First-principles data

| compound | symmetry | system | method | remark | result |
|---|---|---|---|---|---|
| amorphous In-Ga-Zn oxide (In:Ga:Zn = 2:1:1) | - | O atom (neighbours Ga at 1.86 Å (which has 4 O), Ga at 1.98 Å (5 O), In at 2.19 Å (6 O)), defect-free, quenched sample 6 | r²SCAN | not checked against measurements; a learned potential made the glass | O 1s binding energy shift without final-state effects, relative to the O average in the defect-free film 0.06 eV |
| polar o-HfO2 with 3.12% of the cations replaced by Sr and 1.56% of the O sites left vacant as compensation | - | (111) film at -1% biaxial strain, one quasi-random Hf31SrO63 cell, uniform polarization reversal with the polar and spacer layers swapping roles | DFT-LDA | the same calculation in r2SCAN+rVV10 missed its lab check; real films switch at far lower fields | ideal coercive field from the steepest point of the switching energy profile, forward 14.8 MV/cm; theoretical intrinsic coercivity from the steepest slope of the polarization-reversal path, backward 11.9 MV/cm |
| structurally rearranged NH2- and NH-functionalized amorphous Si3N4 with chlorine in place of 3.4 NH2 groups per square nanometer | - | 1.16 nm² cell | r²SCAN+rVV10 | a rebuilt layer, which a real surface needn't reach; one patch of a glass that a learned potential made | vacuum-level shift ΔE_vac from the unmodified surface, with the slab-interior potential as reference 1.24 eV |
| one O2 molecule on free-standing pristine hexagonal bilayer SiO2 | - | - | HSE06-D3(BJ) on r²SCAN+rVV10 geometries | r2SCAN+rVV10 missed its lab check on the few such cases measured | physisorption energy (negative if bound) -0.093 eV; energy in the potential well inside the pore with respect to the isolated gas species 0.045 eV |
| amorphous InGaZnO4 | - | O atom (bonded to 2 In and 2 Zn; 3.56 Å from the defect) at an O vacancy holding two H (charge +2; as one H on metal and a hydroxyl; the missing O was bonded to 3 In and 1 Zn; nearest metals Zn at 1.7 Å, In at 2.2 Å, In at 2.3 Å, In at 2.5 Å and Zn at 3.0 Å) | HSE06 on r²SCAN geometries | such values missed their lab check; a learned potential made the glass | ¹⁷O quadrupole coupling constant (C_Q) -2.63 MHz |
| the reaction chd* → cyclo[CH2CHCHCHCHCH]* + H* on Ir(111) | - | chd: 1,3-cyclohexadiene | optB88-vdW//rev-vdW-DF2 | not checked against measurements | reaction energy relative to isolated adsorbed species, without coadsorbate interactions -0.42 eV |
| gaseous Pt(C2H4)(CO)3 | - | name: tricarbonyl(ethylene)platinum | binary-encounter-Bethe (BEB) theory on Hartree-Fock orbitals with an ωB97M-V threshold | not checked against measurements; Hartree-Fock's electronic state may differ from DFT's | 10 eV total electron ionisation (EI) cross-section 0.293 Å²; 12 eV total electron ionisation (EI) cross-section 1.03 Å²; 15 eV total electron ionisation (EI) cross-section 2.42 Å²; 20 eV total electron ionisation (EI) cross-section 5.34 Å²; 30 eV total electron ionisation (EI) cross-section 11.1 Å²; 50 eV total electron ionisation (EI) cross-section 16.4 Å² |
| [VOCl(OH)3]²⁻(aq) | - | trigonal bipyramidal, doublet | ωB97M-V/SMD//B3LYP-D4 with 12 explicit outer waters | - | combined IAO charge of all outer-sphere H2O molecules -0.59 e |
| H3PO4-aided aqueous reaction of water with the SiO2 model cluster Si(OSiH3)2(OH)-OSiH3 that breaks the Si–O bond | - | 3 further explicit waters, etchant at 1 mol/L, associative path | LC-ωPBE-D3(BJ)/SMD//B3LYP-D4 | this method missed its lab check | ΔG of the reactant complex vs. separated reactants (25 °C) 31.7 kJ/mol; activation free energy from the separated reactants to the first transition state (Si–O bond formation) at 25 °C 58.2 kJ/mol; G(adduct intermediate) − G(separated reactants) at 25 °C 56.2 kJ/mol; Gibbs free energy of TS2 (Si–O bond cleavage with 2 H transfers) relative to the separated reactants at 25 °C 66.3 kJ/mol; free energy of the product complex with respect to the isolated reactants at 25 °C 25.8 kJ/mol |
| In-Ga-Zn oxide (amorphous, 3:1:1 metal atomic ratio) | - | In atom (bonded to 5 O; 3.46 Å from the defect) at an O vacancy holding two H (charge 0; as two H on metals; the missing O was bonded to 3 In; nearest metals In at 2.0 Å, In at 2.2 Å, In at 2.5 Å, Zn at 2.6 Å and In at 3.6 Å) | r²SCAN | such values missed their lab check, which had only other elements; a learned potential made the glass | ¹¹⁵In quadrupole coupling C_Q (eQV_zz/h) -309 MHz; electric-field-gradient (EFG) asymmetry η 0.78 |
| hydroxylated wz-ZnO(0001) with 5.6 OH per nm² in bridging positions | - | band of the umbrella of CH3 bonded to Si (3 modes per cell) at the reacting site after the step O-H* + SiMe3(NMe2) → O-SiMe3* + HNMe2, 1.1 nm² cell | rev-vdW-DF2 | such values missed their lab check in r2SCAN+rVV10; the slab has an unscreened polarization field; the product may have lower forms | intensity-weighted harmonic frequency ΣI_iω_i/ΣI_i 1221 cm-1 |
| clean silicon (001) 2×1 surface under an equibiaxial in-plane strain of +1.5% | - | neutral Sb atom on Si's site, 2.44 nm² cell | RPBE//r²SCAN+rVV10 | r2SCAN+rVV10 missed its lab check | segregation energy from layer 9 to the surface layer, negative if favorable -1.51 eV; E_seg(9→2), negative = favourable -0.46 eV; ΔE_seg (L9 → L3, trough site between dimer rows), <0 favourable -0.37 eV; E_seg, 9th → 3rd layer, under a dimer row (negative if favorable) -0.13 eV; E(layer 4, between dimer rows) − E(layer 9) -0.31 eV; segregation energy from layer 9 to layer 4 (beneath a dimer row), negative if favorable -0.22 eV |
| gas-phase reaction SnH3Br → SnH3 + Br | - | - | ωB97M(2)//PBE0-D3(BJ) | - | BDE at 298 K 335.1 kJ/mol |
| o-phase Hf0.5Zr0.5O2(100) on an amorphous SiO2 layer | - | Hf atom (bonded to 6 O at 1.95 to 2.39 Å and 1 H at 1.97 Å; bonded to the added H; 1.4 Å into the orthorhombic Hf0.5Zr0.5O2 from the interface) at interstitial H (charge -1; 1.1 Å into the orthorhombic Hf0.5Zr0.5O2 from the interface) in a stack | PBEsol ΔSCF on HSE06 geometries | atoms' shifts narrowly missed their lab check; one small model of the interface; the alloy is an ordered stand-in; the frozen core made Hf's shifts 21% too large in test molecules | XPS binding-energy shift of Hf 4f from the same atom's defect-free value -0.40 eV; contribution of initial-state effects to the hafnium 4f XPS shift compared with the same atom without the defect -0.30 eV; final-state relaxation contribution to the Hf 4f BE shift vs. the same atom with no defect -0.10 eV |
| AlB2-type TaB2 | - | r2SCAN structure | r²SCAN + Boltzmann transport with a constant mean free path | this method missed its lab check | initial slope dρ_H/dB of the ordinary Hall resistivity for B ∥ a at 295 K (negative if electron-like) -1.28 ×10⁻¹⁰ m³/C; ordinary part of the weak-field Hall coefficient at 295 K for H//c (R_H < 0 if electron-like) -0.828 ×10⁻¹⁰ m³/C; orientationally averaged weak-field ordinary Hall coefficient at 295 K -1.13 ×10⁻¹⁰ m³/C |
| gaseous Ni(dmap)2 | - | 10 Pa in 100 Pa of N2, dmap: 1-dimethylamino-2-propoxide | unimolecular rate theory on PBE0-D3(BJ) | the same calculation in ωB97M-V missed its lab check on main-group rates; faster routes may be missing; the fastest channel needs a change of spin, so may be far slower; a ground state's spin is unsure | log10 of the total rate of unimolecular breakdown in one step, in s⁻¹, at 100 °C -8.0; log10 of the total rate of unimolecular breakdown in one step, in s⁻¹, at 200 °C -3.3; log10 of the total rate of unimolecular breakdown in one step, in s⁻¹, at 300 °C -0.3; log10 of the total rate of unimolecular breakdown in one step, in s⁻¹, at 400 °C 1.8; temperature at which the total single-step unimolecular decomposition rate constant reaches 0.01 s⁻¹ 240 °C |
| clean Si(100)-p(2×2) with buckled dimers | - | N atom (in H8NSi3; bonded to 3 Si) of reacted trisilylamine (split into H8NSi3 (on Si) and H (on Si)), coverage 0.85 per nm² | r²SCAN on r²SCAN+rVV10 geometries | other products may be lower | ground-state Bader charge of N -2.31 e; N Bader charge (core-hole state, incl. hole charge) -1.74 e; Bader electron gain ΔN of the adsorbate in response to core ionization (overestimates the transferred charge) 0.48 |
| GaN | - | defect pair of substitutional phosphorus on the nitrogen site and interstitial fluorine, charge +1, atom: F with 1 P at 1.68 Å and 1 Ga at 1.94 Å, part of the defect | r²SCAN | - | ground-state Bader charge of F -0.86 e |
| SiClCH3(a) → CH3(a) + SiCl(a) at the Si-terminated WSi2(112) surface, tetragonal polymorph | - | - | r²SCAN+rVV10//rev-vdW-DF2 | not checked against measurements | reaction energy relative to isolated adsorbed species, without coadsorbate interactions -0.15 eV |
| VAl3 (001) | I4/mmm | outer planes as cut: Al2/AlV/Al2/AlV at depths of 0.0/2.1/4.1/6.2 Å, axes: 3.8 × 3.8 × 8.3 Å | RPBE//rev-vdW-DF2 | not checked against measurements | work function Φ 4.15 eV |
| Mg and Ge co-doped wurtzite AlN (12.5% and 12.5% of cation sites, respectively) | - | stress-free, one quasi-random Al36Mg6Ge6N48 cell | r²SCAN | - | static relative permittivity ε_r normal to c at constant strain 8.18; ε_33^S (static) 9.48 |
| an O vacancy with added 2 F near the interface of amorphous SiO2 on amorphous InGaZnO4 (model 2) | - | 1.2 Å into the amorphous InGaZnO4 from interface 1 | HSE | one site in one model; shallow levels aren't counted | stable charge state across the a-InGaZnO4 band gap 0.00 e |
| tetragonal (P42/nmc) Hf0.5Zr0.5O2 with In on 12.5% of the cation sites and Nb on 12.5% of the cation sites | - | stress-free, one quasi-random Hf12Zr12In4Nb4O64 cell | r²SCAN+rVV10 | - | average Bader charge per In atom 2.03 e; average Bader charge per Hf atom 2.74 e; average Bader charge per Zr atom 2.70 e; average Bader charge per Nb atom 2.86 e; average Bader charge per O atom -1.32 e |
| hydroxylated monoclinic HfO2(-111) with terminal and bridging OH densities of 2.3 and 2.3 nm⁻² respectively | - | band of the antisymmetric Hf-O stretch of O bonded to three Hf (mixed with the bend of OH bonded to two Hf; skeletal bend at Hf bonded to seven O; one mode per cell) at the reacting site after the step O-HfCl3* + H2O → O-HfCl2(OH)* + HCl (earlier: HfCl4 binds at O-H and loses Cl as HCl), 1.3 nm² cell | GGA-PBEsol | the product may have lower forms | mean bond distance of the stretching bonds 2.008 angstrom |
| gas-phase electron-impact dissociative ionization Fe(OAc)2 + e⁻ → OAc⁺ (rearranged) + Fe(OAc) + 2e⁻ | - | - | ωB97M-V//ωB97X-D3(BJ) | not checked against measurements; a ground state's spin is unsure | thermodynamic threshold (T = 0 K) 12.68 eV |
| gaseous C2F3 | - | name: trifluorovinyl radical | CCSD(T)//ωB97X-D3(BJ) | a ground state's spin is unsure | IE_ad 10.11 eV |
| BPSG with an atomic ratio B:P:Si = 3:2:14 (modeled as Si28B6P4O75) | - | reaction B-O + HCl → B-Cl + H-O of one molecule with one B-O bond, at one 1.38 Å bond picked as typical, with the attacked B bonded to 3 O, and the leaving O to 1 B and 1 P at an angle of 142° to the bond, in the product | r²SCAN+rVV10 | the glass is a bond-switching model | B(attacked)–O(leaving) distance 2.46 angstrom; interatomic distance from the attacked B center to the Cl of the reacting molecule 1.78 angstrom; interatomic distance between the reacting molecule's Cl and the migrating H 3.40 angstrom; distance of the transferred hydrogen atom from the leaving oxygen atom 0.98 angstrom |
| amorphous ternary oxide containing gallium and zinc in a mole ratio of 1 to 5 | - | O atom (bonded to 4 Zn; 2.91 Å from the defect) at an O vacancy holding two H (charge +2; as one H on metal and a hydroxyl; the missing O was bonded to 4 Zn; nearest metals Zn at 2.1 Å, Zn at 2.2 Å, Zn at 2.3 Å, Zn at 2.8 Å and Zn at 3.7 Å) | LAK on r²SCAN geometries | such values missed their lab check; a learned potential made the glass | ¹⁷O quadrupole coupling constant (C_Q) 3.06 MHz |
| one Rh adatom on Rh(111) with substitutional Zn at x = 0.25 in the first atomic layer | - | - | transition-state theory on r²SCAN+rVV10 with PBEsol's prefactor | not checked against measurements; the slab's magnetism may be an artefact; the added element's arrangement is assumed | single-path hopping rate in the most favourable direction at 25 °C 4e+06 s⁻¹; single-path hopping rate in the most favourable direction at 100 °C 5.7e+07 s⁻¹; single-path hopping rate in the most favourable direction at 250 °C 1.2e+09 s⁻¹; single-path hopping rate in the most favourable direction at 400 °C 6.2e+09 s⁻¹ |
| bare W(110) surface | - | reaction LaCp3 → C15H14La* + H* (by C-H scission; LaCp3 = tris(cyclopentadienyl)lanthanum), 1.13 nm² cell | r²SCAN+rVV10 | this method missed its lab check on barriers; crowded by its periodic images | transition-state energy relative to the separated reactants -3.49 eV |
| clean (010)-oriented NiSi surface (Pnma convention, b shorter than a and c) | - | surface Ni atom (bonded to 5 Si, and to Ta of the adsorbate; level with the adsorbate-free surface's top heavy atom) beside intact adsorbed TaCl5, coverage 0.89 per nm² | PBEsol ΔSCF on r²SCAN+rVV10 geometries | its lab check passed, but had no case like this; the thin slab distorts; the surface is metastable, as it has a lower form; at best metastable, as a reacted form is lower | Ni 2p3/2 core-level shift with respect to the substrate line -0.15 eV |
| F occupying the oxygen site in amorphous 3:1:2 In-Ga-Zn oxide | - | at an O site originally bonded to In at 2.09 Å, In at 2.10 Å, In at 2.15 Å, Fermi level at the conduction band minimum, against ½F2 and ½O2 | HISS | a learned potential made the glass; not checked against measurements; one site in one model | defect formation energy, q = +1 -0.67 eV |